First-principles data

At the WC level, W3Pt (space group Pm-3m) (in the unit cell of Fe3Pt) shows an electronic DOS in a window of about ±0.2 eV centered on the Fermi energy of 0.602 states/eV per atom and a Fermi velocity averaged over the Fermi surface of 8.125 10⁵ m/s.